[r²SCAN+rVV10] polar orthorhombic (Pca21) HfO2 with Gd on 12.5% of the cation sites and compensating vacancies on 3.12% of the O sites, clamped to the polar phase's (001) plane at -2% biaxial strain, in its own lowest orientation, one quasi-random Hf28Gd4O62 cell (remark: not checked against measurements; 4f levels left out): calculated band gap (counting any defect levels) = 4.26 eV
[HSE] O vacancy near the Si4O5N2-on-Si(001) interface after Cl addition to the defect, in the amorphous Si4O5N2, 0.3 Å away from interface 1 (remark: one site in one model; the passivant doesn't stay bonded at the defect; its depth differs with its charge): net spin moment (charge state -1) = 0.00 μB, length of the Cl atom's shortest bond, to Si (charge state -1) = 2.054 Å, intrinsic atomic orbital (IAO) charge of the Cl atom (charge state -1) = -0.30 e
[rev-vdW-DF2//r²SCAN+rVV10] OH/H-terminated Si0.5Ge0.5(100) (OH on Si and H on Ge in each dimer, alternating sides of the row), etch step (*Ge)2(*GeH)Si(OH) + HBr(g) → (*Ge)(*GeH)SiBr(OH) + *GeH (HBr breaking the Si-Ge back bond), fourfold-coordinated Si, initially 1.66 Å from O and 2.39/2.39/2.46 Å from its Ge neighbors, 2.39 Å bond dissociates, 1.22 nm² simulation cell (remark: r2SCAN+rVV10 missed its lab check on barriers; one random arrangement of the alloy): activation barrier (from the adsorbed state) = 0.71 eV, transition-state energy (relative to the separated reactants) = 0.23 eV, reverse barrier = 0.43 eV, overall barrier (largest rise from any state to a later one) = 0.71 eV
[harmonic transition-state theory on rev-vdW-DF2] MoOBr3(ads) → MoOBr2(ads) + Br(ads) on Si-terminated Mo5Si3(110) (remark: this method missed its lab check on barriers; the barrier may be too low, as DFT didn't follow the whole path): log10 of the forward rate constant in s⁻¹ (200 °C) = 9.8, log10 of the forward rate constant in s⁻¹ (300 °C) = 10.3, log10 of the forward rate constant in s⁻¹ (400 °C) = 10.6, log10 of the backward rate constant in s⁻¹ (300 °C, per site at unit coverages) = 2.9
[rev-vdW-DF2] reaction Ru(Me-amd)2(CO)2* → Ru(Me-amd)2(CO)* + CO* on Ru(10-15) precovered with 5.9 Si per nm², 1.69 nm² cell, Me-amd: N,N'-dimethylacetamidinate (remark: this method missed its lab check on clean surfaces' barriers; an adsorbed state may be short-lived; no saddle, as the path falls straight to the products): energy of the proposed path's top above the adsorbed reactant = 0.02 eV
[r²SCAN] amorphous In2O3, In atom (bonded to 4 O; 3.65 Å from the defect) at an O vacancy with one H 2.6 Å away (charge -1; as H on metal; the missing O was bonded to 4 In; the metals nearest to the vacant site are In at 1.8 Å, In at 2.1 Å, In at 2.3 Å, In at 3.0 Å and In at 3.9 Å) (remark: not checked against measurements; a learned potential made the glass; it may ionize in a larger cell; metals trap two of the electrons, and in HSE06 such forms are almost never as stable as charge +1; without the cell's charged background, about 0.2 eV higher per unit of positive charge; with the core hole its sign may differ): initial-state In 1s binding-energy shift (relative to its element's mean in the defect-free film) = 0.29 eV, initial-state In 1s binding-energy shift (relative to the same atom without the defect) = -0.05 eV
[r²SCAN+rVV10] hydroxylated α-Al2O3(0001), with 15.3 bridging OH per nm², band of the rock of CH3 bonded to Si (mixed with the bend of OH bonded to two Al; the highest in wavenumber of 3 such; 3 modes per cell) at the reacting site before the step O-SiMe3* + AlMe3 → O-AlMe2* + SiMe4 (earlier: SiMe3(NMe2) binds at O-H and loses NMe2 as HNMe2), 1.4 nm² cell (remark: such values missed their lab check in r2SCAN+rVV10): harmonic wavenumber of the band's lowest mode = 808 cm-1, harmonic wavenumber of the band's highest mode = 852 cm-1
[r²SCAN] N dangling bond backed by three Ga, with the N replaced by S, near the SiO2/polar GaN interfaces, 1.1 Å into the GaN from its (000-1) nitrogen-face interface with SiO2 (interface 2) (remark: one site in one model; not checked against measurements): passivation reaction energy (negative if exothermic) exchanging atoms with orthorhombic S8 and N2 molecules (Fermi level at mid-gap of GaN) = -1.36 eV